bare W(110) vs. a-SiO2 (4.1 OH/nm²), initial uptake of trichloro(cyclopentadienyl)hafnium after the inhibitor acetic acid (100 Pa; a full layer wherever it stays), 10 Pa precursor partial pressure by transition-state theory on optB88-vdW//r²SCAN+rVV10 (no better than guessing on published processes) (remark: r2SCAN+rVV10 missed its lab check on sticking probabilities; first steps on ideal surfaces, not a film's selectivity; one patch of a glass that a learned potential made; the limits are for a further step that takes 1 s or no time; the slab has a lower form; this approach missed its lab check on selectivity; uptake on SiO2 may be too high; uptake on W(110) is rough) -> lower limit of log10 of the uptake rate on W(110) over that on SiO2 (150 °C) -25.0, upper limit of log10 of the uptake rate on W(110) over that on SiO2 (150 °C) -17.9